First-principles data

[r²SCAN] C2 Fe1 Mn5 in Pmn21 (remark: doubtful: it includes the strain energy of another functional's geometry): energy relative to the composition-weighted average of Mn3C and Fe3C in their Pnma forms = 51.34 meV atom⁻¹